First-principles data

We ran rev-vdW-DF2 on AlH(CH3) adsorbed on Al/Sc-terminated Al3Sc(111) precovered with 2.5 (MeCp) per nm² (2.03 nm² cell) (remark: the surface itself rearranges; may include a further rebuilding of the surface) and found that its shortest bond from adsorbate Al to surface Sc is 2.68 Å, its shortest bond from adsorbate Al to surface Al is 2.73 Å, its shortest bond from adsorbate H to surface Sc is 2.00 Å, its Al-C bond length within the adsorbate is 1.98 Å, its C-H bond length within the adsorbate is 1.10 Å and its Al-H bond length within the adsorbate is 1.68 Å.